Calculated properties

With HSE06, we obtain for SrPdZn3 (I4mm) (remark: without LO-TO splitting) a top zone-centre optical mode of 172 cm^-1. Calculations on trigonal ordered ZnS$_{0.5}$Te$_{0.5}$ (P3m1, no. 156) (+2% uniaxial strain along [11-20]) with HSE06 yield a lowest zone-centre optic mode frequency (negative when imaginary) of 36.85 cm^-1. Calculations on CaScAu2Pb2 (P-3m1) with r2SCAN+rVV10 yield a density of states within about 0.2 eV of the Fermi energy of 0.502 states/eV per atom. Calculations on InPbTe (R-3m) with r2SCAN+rVV10 (remark: without LO-TO splitting) yield a top zone-centre optical mode of 171 cm^-1.